{"compound": "2H-WS2 (P63/mmc) doped on the S site to Cl/(Cl + S) = 6.25% (2.3×10²¹ cm⁻³)", "system": "layered bulk, neutral dopants in a periodic supercell, undoped r2SCAN+rVV10 lattice parameters, without SOC", "method": "LAK on r2SCAN+rVV10 geometries", "remark": "the same calculation in HSE06 missed its lab check; dopant states pin the Fermi level, so the carrier count is an estimate", "optical effective mass m*_opt from rigidly filling the undoped host's conduction band with as many electrons [m0]": 0.633, "unscreened plasma frequency ħω_p (rigid-band model of the undoped host, same electron density) [eV]": 2.01}
{"compound": "Ru(10-15): cyclo[C(CC)CCC(CH)CHCH]* → cyclo[C(C)CCC(CC)CHCH]* + H*", "method": "rev-vdW-DF2", "remark": "this method missed its lab check", "energy barrier for the surface reaction from the adsorbed initial state [eV]": 0.84}
{"compound": "In-doped polar orthorhombic Hf0.5Zr0.5O2 (Pca2₁) with In on 18.8% of cation sites and charge-compensating vacancies on 4.69% of O sites", "system": "stress-free, one Hf13Zr13In6O61 SQS, monodomain, 1 = long axis, 3 = polarization direction with fluorite as the nonpolar reference", "method": "LDA", "remark": "not checked against measurements; the polar phase is strongly distorted; a more distorted form of the stress-free polar phase is lower", "piezo coefficient d33 [pm/V]": -0.5, "piezo coefficient d31 [pm/V]": 2.0, "piezo coefficient d32 [pm/V]": -2.4, "piezo coefficient d15 [pm/V]": 1.6, "piezo coefficient d24 [pm/V]": 12.8, "substrate-clamped piezoelectric response d33,f along c [pm/V]": -0.88}
{"compound": "hexagonal Laves phase YOs2", "system": "r2SCAN-relaxed structure", "method": "PBEsol + Boltzmann transport with a constant mean free path", "remark": "not checked against measurements", "transverse orbital magnetoresistance Δρ/ρ at Bλ = 100 T nm (averaged over three axes) [%]": 1.6, "transverse orbital magnetoresistance Δρ/ρ at Bλ = 1000 T nm (averaged over three axes) [%]": 48, "longitudinal orbital MR ratio [ρ(B) − ρ(0)]/ρ(0) at Bℓ = 100 T nm, three-axis mean [%]": 0.59, "longitudinal orbital MR ratio [ρ(B) − ρ(0)]/ρ(0) at Bℓ = 1000 T nm, three-axis mean [%]": 13}
{"compound": "amorphous InGaZnO4 (cooled at 270 K/ps)", "system": "Zn atom (bonded to 3 O and 1 H; to 4 O without the defect; 1.77 Å from the defect) at an O vacancy holding two H (charge +2; as one H on metal and a hydroxyl; the missing O was bonded to 2 Ga and 1 Zn; nearest metals Ga at 1.8 Å, Zn at 1.9 Å, Ga at 2.4 Å, In at 2.8 Å and Zn at 3.6 Å)", "method": "r2SCAN", "remark": "not checked against measurements; a learned potential made the glass; includes a lasting rearrangement of the glass; without the cell's charged background, about 0.2 eV higher per unit of positive charge; with the core hole its sign may differ", "initial-state Zn 1s core-level binding energy shift relative to the Zn average in the defect-free film [eV]": 1.26, "initial-state Zn 1s core-level binding energy shift relative to the same atom in the defect-free structure [eV]": 0.88}
{"compound": "HNO3 adsorbed on α-cristobalite SiO2(101) with 4.9 single silanols per nm²", "system": "coverage 0.61 per nm², intact", "method": "ωB97M-V//r2SCAN+rVV10", "remark": "the same calculation in r2SCAN+rVV10 missed its lab check", "adsorbate binding energy Eb (more negative = stronger binding) [eV]": -0.71}
{"compound": "amorphous indium gallium zinc oxide with an atomic ratio of In:Ga:Zn = 3:2:1", "system": "O atom (neighbours Ga at 1.85 Å (which has 3 O), In at 2.10 Å (5 O), In at 2.14 Å (5 O); 2.1 Å from the defect) at an O vacancy (charge +1; the missing O was bonded to 3 In and 1 Ga; nearest metals Ga at 1.5 Å, In at 1.9 Å, In at 2.3 Å, In at 2.9 Å and Ga at 3.7 Å)", "method": "LAK on r2SCAN geometries", "remark": "not checked against measurements; a learned potential made the glass; this form is never the stable one in HSE06", "¹⁷O isotropic hyperfine coupling constant [MHz]": -53.3, "principal ¹⁷O hyperfine coupling constant of smallest magnitude [MHz]": -42.8, "intermediate-magnitude principal component of the oxygen-17 hyperfine interaction [MHz]": -43.1, "principal value of A(¹⁷O) with the largest magnitude [MHz]": -74.1}
{"compound": "CHCHCHC* dissociation into CHCHC* and CH* on Ir(111)", "method": "rev-vdW-DF2", "breaking C–C bond length in the transition state [angstrom]": 1.95, "imaginary frequency of the transition state (magnitude, rigid slab) [cm-1]": 464, "transition-state net Bader charge of the adsorbate [e]": -0.66, "ZPE difference between transition state and initial state [eV]": -0.08}